DFT results

- InAl7N8 (Cm), interstitial Cl, an ordered alloy: r2SCAN with HSE06 band edges (remark: a lower state may be missing; not converged with the cell's size; the host's gap may be too narrow) E(+1/0) - E_VBM 3.03 eV, E_CBM - E(+1/0) 1.50 eV, E(0/-1) - E_VBM 3.33 eV, E_CBM - E(0/-1) 1.20 eV
- 4H-silicon carbide, substitutional silver on the carbon site, on the 2b site with 4 Si neighbours at a mean 1.88 Å: DD-RSH-CAM (remark: less sure for a partly filled d or f shell; a lower state may be missing) E(+2/+1) - E_VBM 1.81 eV, E_CBM - E(+2/+1) 1.53 eV, E(+1/0) - E_VBM 2.40 eV, E_CBM - E(+1/0) 0.94 eV, E(0/-1) - E_VBM 2.87 eV, E_CBM - E(0/-1) 0.47 eV
- indium gallium zinc oxide (R3m), substitutional rhodium on the indium site: G₀W₀@r2SCAN + r2SCAN relaxation energies (remark: less sure for a partly filled d or f shell; the host's gap may be too narrow; not converged with the cell's size; not checked against measurements) E(+1/0) - E_VBM 1.65 eV
- rutile stannic oxide, arsenic interstitial defect: DD-RSH-CAM (remark: a lower state may be missing; an unsure finite-size correction; the host's gap may be too wide; this method missed its lab check) E(+5/+3) - E_VBM 2.48 eV, E_CBM - E(+5/+3) 1.67 eV